Calculated properties

| compound | space group | case | functional | remark | bulk modulus B_0 [GPa] | observed |
|---|---|---|---|---|---|---|
| hafnium titanium carbide (HfTiC) | R3m | m/n superlattice, m = 1, n = 1 | PET-OMAD-S (machine-learned potential) | - | 132 | - |
| AlB2-type YB2 | - | - | SevenNet-0 (machine-learned potential) | - | 148 | - |
| strontium lithium phosphide (SrLiP) | P-6m2 | - | HSE12 | - | 46 | - |
| LaAlTeSe | P1 | 2 + 2 superlattice | DFT-PBEsol | - | 59 | - |
| vanadium tin antimonide (V2SnSb) | Pmmm | m/n superlattice, m = 1, n = 1 | SevenNet-l3i5 (machine-learned potential) | - | 118 | - |
| Hf-Zr-Rh compound Hf2Zr3Rh | R-3m | - | SevenNet-0 (machine-learned potential) | - | 108 | - |
| Hf-Fe-Zn compound HfFeZn4 | F-43m | - | DFT-PBEsol | - | 147 | - |
| erbium bismuth selenide (Er2BiSe) | R-3m | - | SevenNet-0 (machine-learned potential) | - | 76 | - |
| Ti2Cu5Ni5 | Pmma | 2 + 2 superlattice | EAM (force field) | - | 116 | - |
| hcp Al | - | - | DFT-HSE06 | - | 79 | Al (phase not stated): bulk modulus = 77.733 GPa (single crystal, 148 K, isothermal, ultrasonic transit time) |
| Ta3W3Au2 | R32 | 1 + 1 superlattice | EAM (force field) | - | 247 | - |
| MoWCr10 | Pmma | 2 + 2 superlattice | SevenNet-0 (machine-learned potential) | - | 219 | - |
| niobium chromium boride (NbCrB3) | Amm2 | m/n superlattice, m = 1, n = 1 | SevenNet-l3i5 (machine-learned potential) | - | 275 | - |
| zirconium titanium gallium carbide (ZrTiGaC) | Pm | m/n superlattice, m = 1, n = 1 | SevenNet-0 (machine-learned potential) | - | 124 | - |
| zinc-blende SiSn | - | - | WC | - | 62 | - |
| Mo6AlPt | P-4m2 | 2 + 2 superlattice | EAM (force field) | - | 231 | - |
| magnesium zinc sulfide (MgZnS2) | P3m1 | m/n superlattice, m = 3, n = 3 | HISS | - | 70 | - |
| Ag-In-Ga compound Ag4InGa | C2/m | m/n superlattice, m = 2, n = 2 | MACE-MPA-0 (machine-learned potential) | - | 65 | - |
| Nb-Al-Ga compound Nb2AlGa | I-4m2 | m/n superlattice, m = 1, n = 1 | PET-OMat-S (machine-learned potential) | - | 144 | - |
| La-Co-Ni-Pt compound La2Co2NiPt | Pmma | m/n superlattice, m = 1, n = 1 | PET-OMat-S (machine-learned potential) | - | 89 | - |
| strontium lithium copper oxide (SrLiCuO2) | Imma | m/n superlattice, m = 1, n = 1 | rigid-ion Morse (force field) | doubtful: it relaxed to a cell whose proportions differ from the given one's by over 8% | 62 | - |
| yttrium gallium silicide (YGaSi2) | P4/mmm | - | SevenNet-0 (machine-learned potential) | doubtful: it relaxed to a cell whose proportions differ from the given one's by over 8% | 91 | - |
| Co2TeSeS2 | Pm | m/n superlattice, m = 1, n = 1 | MACE-MPA-0 (machine-learned potential) | - | 106 | - |
| MgAsP | C222 | 2 + 2 superlattice | DFT-HSE06 | - | 46 | - |